DFT results

compound & space group & theory & result \\
\hline
C1 Hg1 Ni1 Rh2 & P4/mmm, tetragonal & PBEsol & stiffness matrix element C33 330.9 GPa; stiffness matrix element C44 75.39 GPa; polycrystalline Poisson's ratio ν (Hill average) 0.335; longitudinal sound speed in the polycrystalline material 5.310 km s⁻¹; transverse acoustic velocity v$_{T}$ in polycrystalline form 2.644 km s⁻¹; Debye temperature from elastic constants 378.4 K \\
C1 Fe2 Ga2 Y1 & P4/mmm, tetragonal & HSE06 & stiffness matrix element C33 243.8 GPa; stiffness matrix element C44 116.9 GPa; polycrystalline Poisson's ratio ν (Hill average) 0.211; longitudinal sound speed in the polycrystalline material 6.694 km s⁻¹; transverse acoustic velocity v$_{T}$ in polycrystalline form 4.053 km s⁻¹; Debye temperature from elastic constants 562.5 K \\
V4AuSnC2 & P-6m2 & PBEsol & stiffness matrix element C33 315.5 GPa; stiffness matrix element C44 89.77 GPa; polycrystalline Poisson's ratio ν (Hill average) 0.294; longitudinal sound speed in the polycrystalline material 5.901 km s⁻¹; transverse acoustic velocity v$_{T}$ in polycrystalline form 3.187 km s⁻¹; Debye temperature from elastic constants 455.2 K \\
BaZnGa3 & I-4m2 & PBEsol & stiffness matrix element C33 88.17 GPa; stiffness matrix element C44 45.39 GPa; free-carrier plasma energy averaged over all directions 5.032 eV; intraband plasma frequency ω$_{p}$ (E ∥ ab) 5.230 eV; ħω_p,c 4.613 eV; orientationally averaged ρλ figure of merit 15.60 10⁻¹⁶ Ω m² \\
Br5 In1 K4 & I4/m, tetragonal & PBEsol & stiffness matrix element C33 38.92 GPa; stiffness matrix element C44 4.33 GPa; polycrystalline Poisson's ratio ν (Hill average) 0.299; longitudinal sound speed in the polycrystalline material 2.899 km s⁻¹; transverse acoustic velocity v$_{T}$ in polycrystalline form 1.553 km s⁻¹; Debye temperature from elastic constants 157.9 K \\
Ga3 Pt1 Sc3 Si2 & P$\bar{6}$2m, hexagonal & PBEsol & stiffness matrix element C33 203.0 GPa; stiffness matrix element C44 92.16 GPa; polycrystalline Poisson's ratio ν (Hill average) 0.276; longitudinal sound speed in the polycrystalline material 5.520 km s⁻¹; transverse acoustic velocity v$_{T}$ in polycrystalline form 3.072 km s⁻¹; Debye temperature from elastic constants 399.3 K \\
Ge2 Mg3 Pt1 Zn3 & P$\bar{6}$2m, hexagonal & PBEsol & stiffness matrix element C33 124.2 GPa; stiffness matrix element C44 24.42 GPa; polycrystalline Poisson's ratio ν (Hill average) 0.348; longitudinal sound speed in the polycrystalline material 4.214 km s⁻¹; transverse acoustic velocity v$_{T}$ in polycrystalline form 2.035 km s⁻¹; Debye temperature from elastic constants 264.6 K \\
Al1 Hf4 Ru1 & I422, tetragonal & r2SCAN & stiffness matrix element C33 177.4 GPa; stiffness matrix element C44 40.32 GPa; polycrystalline Poisson's ratio ν (Hill average) 0.367; longitudinal sound speed in the polycrystalline material 3.926 km s⁻¹; transverse acoustic velocity v$_{T}$ in polycrystalline form 1.802 km s⁻¹; Debye temperature from elastic constants 224.3 K \\